DFT results

| formula | symmetry | system | theory | remark | result |
|---|---|---|---|---|---|
| the reaction CH2C(CH)CH2* → CH2C(C)CH2* + H* on Ru(10-11) | - | - | harmonic transition-state theory on rev-vdW-DF2 | this method missed its lab check on barriers | log₁₀ of the forward rate constant kf (s⁻¹) at 200 °C 11.3; log₁₀ of the forward rate constant kf (s⁻¹) at 300 °C 11.6; log₁₀ of the forward rate constant kf (s⁻¹) at 400 °C 11.8; log10 kb (s⁻¹ per site, unit coverages) at 300 °C 5.9 |
| copper (110) surface, bare before adsorption, with 11.2 × 10¹⁴ Br atoms/cm² adsorbed | - | surface unit cell of 0.72 nm² | r²SCAN+rVV10 | a rebuilt layer, which a real surface needn't reach; from a provisional projection | mean ICOHP of the intact Cu–Cu back bonds before modification, for surface Cu bonded to 1 Br of the added atoms -0.84 eV; final-state average ICOHP of the unbroken back bonds to Cu of surface Cu atoms having 1 added Br neighbours -0.83 eV |
| amorphous InGaZnO4 of low density (4.75 g/cm³) | - | nearest metal to an H on metal at an O vacancy holding two H (charge +2) | LAK on r²SCAN geometries | such values missed their lab check; a learned potential made the glass | gallium-71 quadrupolar coupling magnitude C_Q averaged across 6 sites where the atom is gallium 17.8 MHz; lower end of the range of unsigned ⁷¹Ga quadrupole couplings C_Q at 6 such gallium sites 11.2 MHz; highest gallium-71 quadrupolar coupling magnitude C_Q across 6 sites where the atom is gallium 32.3 MHz; standard deviation (1σ) of the magnitude of the ⁷¹Ga quadrupolar coupling constant C_Q over 6 sites where that atom is Ga 7.9 MHz |
| InAs (F-43m) with Se on 6.25% of the As sites (1.1×10²¹ cm⁻³) | - | periodic array of neutral dopants, at the undoped r2SCAN+rVV10 lattice, no spin-orbit coupling | HSE06 on r²SCAN geometries | this method missed its lab check; the sampled k-points may miss some valleys | EF relative to the VB edge 1.836 eV; increase in the optical gap ΔEg,opt 1.572 eV; electron Drude effective mass 0.248 m_e; Drude plasma frequency 2.49 eV |
| Si0.5Ge0.5(100)-(2×1), one H per dimer atom, with 6.5 H per nm² then replaced by I | - | removal of one surface atom as GeI4(g), surface unit cell of 1.23 nm² | HSE06//r²SCAN+rVV10 | not checked against measurements; an upper bound; one random arrangement of the alloy | E_rem, lowest value among the sites found, any ligands sourced from the surface 5.14 eV |
| clean InAs(110) | - | reaction Al(CH3)3(g) → Al(CH3)2* + CH3* (dissociative adsorption; Al(CH3)2 goes to the As atom and CH3 to the In atom) at two bonded surface atoms (bare In and bare As), 1.57 nm² cell | RPBE//r²SCAN+rVV10 | not checked against measurements | adsorption energy prior to reaction, negative for binding -0.07 eV; reaction energy ΔE, separated reactants → product 0.17 eV |
| a free-standing (101) film of 8 cation layers cut from polar orthorhombic (Pca21) ZrO2 | - | polar axis c, at +1.5% biaxial strain, bare | r²SCAN+rVV10 | not checked against measurements; it may have no barrier to the lower form; only metastable; the k-mesh can miss a band edge | bulk-based EA of the positively polarized surface 1.54 eV; electron affinity from the bulk CBM at the negative polar surface 2.80 eV |
| titanium diarsenide | No. 58 | structure optimized with r2SCAN, axes chosen so that b > a > c | r²SCAN + Boltzmann transport with a constant mean free path | this method missed its lab check; so anisotropic that a polycrystal's value can lie far from the mean | Hall carrier density at 295 K from the absolute value of the average Hall coefficient 0.387 ×10²² cm⁻³; Hall mobility per nm of mean free path at 295 K 2.64 cm²/Vs |
| AlCl3 adsorbed on Al3Sc(111) exposing both Al and Sc atoms | - | - | optB88-vdW//rev-vdW-DF2 | the same calculation in rev-vdW-DF2 missed its lab check on binding energies | Gibbs adsorption energy within the harmonic approximation at 200 °C and 10 Pa -0.64 eV; Gibbs adsorption energy within the harmonic approximation at 300 °C and 10 Pa -0.41 eV; Gibbs adsorption energy within the harmonic approximation at 400 °C and 10 Pa -0.17 eV |
| amorphous SiO2 with 4.1 OH per nm² | - | (cyclopentadienyl)tris(dimethylamido)hafnium adsorbed on a full inhibitor layer of bis(dimethylamino)dimethylsilane (bound by SiMe2(NMe2)2 + H* → SiC4H12N* + C2H7N; 2.1 per nm²), less one molecule per cell,, 1.45 nm² cell | transition-state theory on r²SCAN+rVV10 | not checked against measurements; one patch of a glass that a learned potential made; the reference layer relaxed to a lower form; the slab has a lower form; with estimated vibrations | Arrhenius activation energy Ea,des for desorption of the intact molecule, T = 250 °C 0.76 eV; log10 of the desorption prefactor of the molecularly adsorbed species in s⁻¹ at 250 °C 19.1; log10 k_des (k_des in s⁻¹) for desorption of the intact molecule at 150 °C 10.0; log10 k_des (k_des in s⁻¹) for desorption of the intact molecule at 250 °C 11.8; log10 k_des (k_des in s⁻¹) for desorption of the intact molecule at 350 °C 12.9 |
| Ag2 cluster on H-terminated Si(111) (one H per top Si atom) | - | lowest total energy among the structures sampled, no cluster-surface reaction | HSE06+D3(BJ)//r²SCAN+rVV10 | the same calculation in r2SCAN+rVV10 missed its lab check | per-atom dissociation energy of the supported cluster into isolated adatoms 0.64 eV; dissociation energy for loss of one atom as an isolated adatom 1.29 eV; cluster binding energy per atom with respect to atoms in vacuum (> 0 if bound) 1.18 eV |
| pristine C54 TiSi2(001) | - | C atom (in CO; bonded to O, and to Ti of the surface) of reacted CoCp(CO)2 (split into C5H5Co (on Si and Ti), CO (on Ti) and CO (on Si and Ti)), adsorption density 0.64 nm⁻² | r²SCAN+rVV10 | the thin slab distorts; the surface is metastable, as it has a lower form; other products may be lower | interatomic distance between bonded C and O atoms 1.15 Å; length of the C-Ti bond to the substrate 2.09 Å; z − z(top heavy atom of the adsorbate-free surface) 2.0 Å |
| polar orthorhombic (Pca21) Hf0.5Zr0.5O2 with Ce on 6.25% of the cation sites | - | (111) film at -2% biaxial strain, one quasi-random Hf15Zr15Ce2O64 cell | r²SCAN+rVV10 | - | V per cation 33.25 Å3; ⟨δ_polar⟩ of the anions from fluorite sites 0.288 Å; mean in-plane stress (tensile positive) -8.1 GPa |
| H3O⁺-promoted hydrolysis of the Si–N bond of the Si3N4 model cluster Si(NH2)F2-NHSiH3 in water | - | 3 added explicit waters, c(etchant) = 1 mol/L, along the associative path | PBE0-D3(BJ)/SMD//B3LYP-D4 | this method missed its lab check; the change with temperature is unreliable; probably overstates the barrier, as another protonated group would leave first; ωB97M-V's Si-N barriers are far below those from measured etch rates | log₁₀(k_TST/s⁻¹) per bond (80 °C, [etchant] = 1 M) 5.8; log₁₀(k_TST/s⁻¹) per bond (160 °C, [etchant] = 1 M) 5.6 |
| Cu(hfac)2 adsorbed on Al-terminated θ-CuAl2(001) precovered with 2.7 CH3 per nm² | - | 1.83 nm² cell, hfac: hexafluoroacetylacetonate | optB88-vdW//rev-vdW-DF2 | the same calculation in rev-vdW-DF2 missed its lab check on clean surfaces; the surface itself rearranges; it may split as it lands | binding energy to the surface (negative if bound) -6.61 eV; weakening of adsorption relative to the clean surface (positive if weaker) -0.02 eV |
| β-Ga2O3(-201) slab in vacuum (6 cation layers, bulk space group C2/m) | - | indexed using lattice parameters 12.2, 3.0 and 5.8 Å, 2×1 simulation cell, 2 HF per 45 Å² added to each of the two surfaces | r²SCAN+rVV10 | not checked against measurements; sensitive to the arrangement of H | magnitude of the vacuum-level step across the film 0.00 eV; ionization potential change ΔI compared with the bare slab (bulk valence band top to vacuum level, both faces averaged) -1.24 eV |
| Si segregant at the N-terminated Cu(111)/TiN(111) coincidence interface | - | energetically preferred site, 0.66 nm² of interface per solute atom, 4:3 surface cells matched at 30°, mismatch strain of -2.4% and -2.4% taken up by TiN | r²SCAN | an idealized interface, with no sites tried inside the TiN | smallest Si-N spacing around the Si solute 1.76 Å; Bader charge of the Si solute 0.88 e; volume of the Voronoi polyhedron around the Si solute 10.2 Å3 |
| Mo(PF2)* → Mo* + PF2* on the Mo(110) surface | - | - | optB88-vdW//rev-vdW-DF2 | the same calculation in rev-vdW-DF2 missed its lab check; the saddle has no imaginary mode on a rigid slab | reaction barrier measured from the adsorbed reactant 0.14 eV |
| TiN(001)/m-HfO2(010)/TiN(001) (+3.7 O/nm²) | - | N atom (bonded to 5 Ti at 1.98 to 2.35 Å; 2.5 Å from the defect's centre; in the electrode's outer plane) at interstitial N (1.7 Å into the monoclinic HfO2(010) from the electrode's outer plane) in a stack | LAK ΔSCF on r²SCAN geometries | atoms' shifts narrowly missed their lab check; one small model of the interface; includes a wider rearrangement of the stack | EB(N 1s) relative to EF, calibrated to one measured peak 396.26 eV; EB(N 1s) − mean EB(N 1s, defect-free electrode interior) -0.84 eV |
| gaseous InCl2(dmae) | - | name: dichloro(2-dimethylaminoethoxo)indium | r²SCAN-D4//ωB97X-D3(BJ) | not checked against measurements | vertical ionisation energy (VIE) 9.12 eV; adiabatic ionization energy (AIE) including structural rearrangement of the cation 8.30 eV; EA_adiab 1.34 eV; vertical photodetachment energy of the anion 2.44 eV |
| anion dissociation (MnCl3⁻ → MnCl2 + Cl⁻, gas phase) | - | - | ωB97M-V//ωB97X-D3(BJ) | not checked against measurements | energy of dissociation at 0 K 2.77 eV |
| amorphous In-Zn oxide (In:Zn = 1:1) | - | In atom (bonded to 6 O; 3.58 Å from the defect) at interstitial H (charge -1; as H on metal; nearest metals In at 1.8 Å, Zn at 2.3 Å, Zn at 2.6 Å, Zn at 2.7 Å and In at 3.2 Å) | LAK on r²SCAN geometries | such values missed their lab check, which had only other elements; a learned potential made the glass; usually not the lowest form at this charge | ¹¹⁵In quadrupolar coupling constant C_Q 118 MHz |
| iridium monosilicide(110) surface | No. 62 | outer planes as cut: Ir2/Si/Si/Ir2 at depths of 0.0/0.5/0.9/1.4 Å, axes: 5.6 × 3.3 × 6.3 Å | r²SCAN+rVV10//rev-vdW-DF2 | not checked against measurements | surface energy σ (at mid-range chemical potentials) 2.79 J m⁻² |
| SiBr4 adsorbed on Si-terminated tetragonal WSi2(112) | - | - | rev-vdW-DF2 | this method missed its lab check | binding energy to the surface (negative if bound) -0.53 eV; formation energy relative to HBr(g), SiH4(g) and H2(g) -3.52 eV |
| the gas-phase dissociation TaCl4(OCH2CF3) → TaCl3(OCH2CF3) + Cl | - | - | ωB97M-V//ωB97X-D3(BJ) | not checked against measurements | BDE at 0 K 3.77 eV |
| tetragonal polymorph of HfO2 (P42/nmc) with 12.5% of its cation sites taken by Sc and 12.5% by Nb | - | relaxed lattice parameters and positions (zero stress), one Hf24Sc4Nb4O64 SQS, no configurational averaging | PBEsol | the same calculation in r2SCAN+rVV10 missed its lab check; the tetragonal cell is distorted, and is tetragonal only on average | one third of the trace of the static dielectric tensor at fixed strain 44.8; smallest eigenvalue of the static εr tensor at zero strain change 19.9; middle eigenvalue of the static dielectric tensor at fixed strain 45.1; highest principal static relative permittivity at constant strain 69.4 |
| single MoS2 sheet | - | one impact of a neutral 25 eV He atom, incident along the normal, aimed at a point 0.1 Å from the highest Mo atom, on a line that passes 1.77 Å from S at the top and 1.80 Å from S at the top, slab at 0 K, depths below the host's highest atom, negative above it | r²SCAN molecular dynamics | one trajectory, not a mean | depth of the projectile at t = 0.4 fs -2.37 Å; depth of the projectile at t = 2.3 fs -1.72 Å; depth of the projectile at t = 4.2 fs -1.07 Å; depth of the projectile at t = 6.1 fs -0.43 Å; depth of the projectile at t = 8.3 fs 0.22 Å; depth of the projectile at t = 10.2 fs 0.58 Å |
| 4H-SiC | P63mc | B on Si's site next to F on C's site, 4H polytype, charge +2, on the Si site with 4 C at 1.88 to 1.89 Å and the C site with 4 Si at 1.88 to 1.90 Å, atom: C with 1 B at 1.63 Å and 3 Si at 1.91 to 1.92 Å, 1.6 Å from the defect | r²SCAN | - | ground-state Bader charge of C -2.60 e; change in C Bader charge relative to the perfect crystal 0.13 e |
| the gas-phase dissociative electron attachment e⁻ + GeCl3(OH) → GeCl3 + OH⁻ | - | - | CCSD(T)//ωB97X-D3(BJ) | not checked against measurements | thermochemical reaction threshold ΔE(0 K) 2.50 eV |
| a-InGaZnO (In:Ga:Zn = 2:1:1) | - | O atom (bonded to 1 In and 2 Ga; 3.49 Å from the defect) at an O vacancy (charge +2; the missing O was bonded to 1 In and 2 Ga; nearest metals In at 2.1 Å, Ga at 2.6 Å, Ga at 2.7 Å, Zn at 3.2 Å and In at 3.3 Å) | LAK on r²SCAN geometries | such values missed their lab check; a learned potential made the glass | nuclear quadrupole coupling constant C_Q of ¹⁷O 4.10 MHz |
| GeO2 glass | - | reaction Ge-O + H2O → Ge-OH + H-O of one molecule with one Ge-O bond, one typical bond, r = 1.75 Å, θ(Ge–O–Ge) = 122°, nearest neighbors of attacked Ge: 4 O, of leaving O: 2 Ge | PBE0-D3(BJ) on r²SCAN+rVV10 geometries | a learned potential made the glass; the attacked bond doesn't fully break | computed band gap Eg at Γ for the transition structure 5.63 eV; computed Γ-point electronic gap of the cell in the reaction's final state 5.52 eV |
| CaCu5-type Cu5Y | - | - | RPBE + Boltzmann transport | the same calculation in r2SCAN missed its lab check | ρa(295 K), phonon-limited 13.7 μΩ·cm; electrical resistivity due to phonon scattering at 295 K, current along c 6.01 μΩ·cm; direction-averaged phonon-limited resistivity at 295 K 9.61 μΩ·cm |